First-principles data

NaEu4S5 (#87) by r²SCAN+rVV10 -> electric field gradient (EFG) Vzz at sodium nuclei -0.42 ×10²¹ V/m², EFG asymmetry parameter η at the Na site 0.00, modulus of the sodium nuclear quadrupole coupling e²Qq/h 1.05 MHz, highest NQR transition frequency for Na 0.524 MHz, electric field gradient (EFG) Vzz at europium nuclei -0.96 ×10²¹ V/m², EFG asymmetry parameter η at the Eu site 0.09
parkerite-type Ni3Bi2S2 by r²SCAN -> elastic stiffness constant C44 12.1 GPa, elastic stiffness constant C55 21.3 GPa, elastic stiffness constant C66 23.3 GPa, elastic stiffness constant C15 -3.9 GPa, elastic stiffness constant C25 0.9 GPa, elastic stiffness constant C35 -1.4 GPa
Li3Ba2HgSb4 (#115) by r²SCAN+rVV10 -> mean ε2 over 800–2500 nm (interband only, no Drude term) 3.7
Rb2KUCl8 (#10) by r²SCAN+U -> formation energy from the elements -2.00 eV per atom
CoZn5 (#8) by r²SCAN -> mean atomic volume 13.2 Å^3/atom
NaCmF4 (#143) by HSE06 -> calculated electronic band gap 7.39 eV
NaSrCd2F8 (#47) by r²SCAN -> electric field gradient (EFG) Vzz at sodium nuclei -0.45 ×10²¹ V/m², EFG asymmetry parameter η at the Na site 0.28, modulus of the sodium nuclear quadrupole coupling e²Qq/h 1.13 MHz, highest NQR transition frequency for Na 0.572 MHz, electric field gradient (EFG) Vzz at strontium nuclei -3.72 ×10²¹ V/m², EFG asymmetry parameter η at the Sr site 0.28
Mn2ZrNbO8 (#65) by r²SCAN+U -> per-atom electron population of the occupied O(2p) states 4.9, O 2p-band center vs. EF (occupied states) -3.94 eV
K2LiCrH6 (#164) by r²SCAN shifted to the HSE06 gap -> E_onset (direct absorption, α = 1/μm) 5.07 eV, calculated onset energy in excess of the band gap Eg 0.31 eV, E_onset (direct absorption, α = 10/μm) 5.70 eV, 589 nm absorption coefficient due to k-conserving transitions 0.00 per μm, maximum theoretical PV efficiency for a 0.5-micrometer-thick absorber (direct absorption only) 0.0 %
La2Ru3Sn5 (#72) by r²SCAN -> minimum Ru–Sn interatomic distance 2.62 angstrom, minimum La–Sn interatomic distance 3.23 angstrom
MgPdPt2B (#123) by r²SCAN -> bare intraband plasma frequency ħω_p 4.33 eV, smallest principal value of unscreened ħω_p 4.20 eV, ħω of the lowest plasmon 15.14 eV, solar absorptance of an opaque sample 44 %, light transmittance τv of a 10 nm layer 20 %, width of the hyperbolic region 0.00 eV
Tl2CuI2Cl2 (#139) by r²SCAN+rVV10 -> minimum Cu–Cl interatomic distance 2.47 angstrom, minimum Cu–I interatomic distance 2.73 angstrom, minimum Tl–Cl interatomic distance 3.28 angstrom
Y2NiS (Cmcm) by r²SCAN -> reflectance at 450 nm 42 %, reflectance at 550 nm 50 %, reflectance at 633 nm 58 %, reflectance at 650 nm 58 %
Fr3KTe2O8 (#164) by r²SCAN+SOC -> r2SCAN band gap with spin-orbit coupling 3.50 eV
CuAgAuAl (#216) by r²SCAN -> total DOS at the Fermi energy calculated with SOC 0.25 per eV per atom
La4Te3 (I-43d) by r²SCAN+rVV10 -> mean atomic volume 31.5 Å^3/atom
VS4Br (#15) by HSE06 -> calculated Eg^dir 0.50 eV
La3Ir2Ga9 (Immm) by r²SCAN -> per-atom electron population of the occupied La(5d) states 2.2, La 5d-band center vs. EF (occupied states) -2.76 eV, per-atom electron population of the occupied La(4f) states 0.2, La 4f-band center vs. EF (occupied states) -1.78 eV, per-atom electron population of the occupied Ir(5d) states 8.0, Ir 5d-band center vs. EF (occupied states) -2.67 eV
Y7C2Bi3 (#65) by r²SCAN+rVV10 -> slope of ln(magnetic moment) vs. ln(volume) 3.14, bulk modulus B 66.1 GPa
RbNaNpCl6 (#163) by r²SCAN+rVV10 shifted to the HSE06 gap -> n⊥c (λ = 589 nm) 1.65, n (E ∥ c, λ = 589 nm) 1.64
CsCd13 (#226) by r²SCAN -> mean atomic volume 24.2 Å^3/atom
YAu6In (#25) by r²SCAN -> elastic stiffness constant C11 139 GPa, elastic stiffness constant C12 93.9 GPa, elastic stiffness constant C13 100 GPa, elastic stiffness constant C22 149 GPa, elastic stiffness constant C23 115 GPa, elastic stiffness constant C33 171 GPa
Ti6Co5Ga (#71) by r²SCAN -> site-projected magnetic moment of Ga 0.05 μ_B
SrYbCd2Bi4 (I4mm) by r²SCAN+rVV10 -> 4d-projected local density of states at the Fermi level per eV per strontium atom 0.097, 5d-projected local density of states at the Fermi level per eV per ytterbium atom 0.13, 4f-projected local density of states at the Fermi level per eV per ytterbium atom 1.40, 4d-projected local density of states at the Fermi level per eV per cadmium atom 0.003, 6s-projected local density of states at the Fermi level per eV per bismuth atom 0.015, 6p-projected local density of states at the Fermi level per eV per bismuth atom 0.19